Computed values

As3GaIn3Sb (space group P1), point defect Ga_i[0], 32 atoms per supercell, pure elements as reference / r2SCAN+D3(BJ) (remark: doubtful: it includes the strain energy of another functional's geometry) / formation enthalpy 1.98 eV
CuGa3Pd4Y2 (space group P-4m2) / mBEEF / density of states N(E) averaged over approximately EF ± 0.4 eV 0.497 states/eV per atom
Cu3Au-type Ni3Sn, point defect Ag_Ni, 1 out of 24 / rMS-RPBEl (remark: doubtful: it includes the strain energy of another functional's geometry) / substitution energy E_sub 0.86 eV
BaPdZn2 (space group R3m), (11-20) surface, 8.8 Å film / HSE06 / E_vac − EF 2.85 eV
Bi2Se2Te (space group R3m), sheet, 2 layers / r2SCAN+D4 / cleavage energy 0.28 J m-2
AgCd2Cu3Ge2S4Se4 (space group C2) / HSE06 / theoretical density 5.152 g cm⁻³ / ⟨dNN⟩ 2.352 angstrom / a 8.099 angstrom / cell parameter along the b axis 11.06 angstrom / c-axis length 8.010 angstrom / conventional unit cell angle β 90.27 degrees
VSiO3 (space group C2/c), (001) surface, 9.9 Å film / PBEsol (remark: not the ground state) / surface formation energy 0.87 J m-2
MoPd2(10-11) (space group R-3m), 11.9 Å slab / r²SCAN / ⟨dNN⟩ 2.663 angstrom / z_max − z_min of the slab's atomic positions 10.56 angstrom / minimum interatomic distance 2.565 angstrom